Computed values

r2SCAN predicts that a neutral $\mathrm{V_{Cr}}$ center (site 2 of 2) in CrRbI$_{3}$ (P$\bar{1}$) (30-atom host supercell) has a net magnetic moment of the simulation cell (spin only) of 18 Bohr magnetons and a maximum spin magnetic moment on a single atom of 3.748 Bohr magnetons. PET-MAD-S 1.6 (machine-learned potential) gives YBiMo2N6 (C2/c) a ΔH$_{f}$ of -0.59 eV atom⁻¹.